Computed values

| Crystal | System | Method | Remark | Cl 2p3/2 core-level binding energy relative to EF (calibrated against one experimental peak) [eV] |
|---|---|---|---|---|
| Ru(0001)-(2×2) with 0.25 ML of O in hcp sites | Cl atom (bonded to B, and to 2 Ru of the surface) of intact adsorbed BCl3, 0.99 nm⁻² coverage | PBEsol ΔSCF on r²SCAN+rVV10 geometries | its lab check passed, but had no case like this; at best metastable, as a reacted form is lower | 199.14 |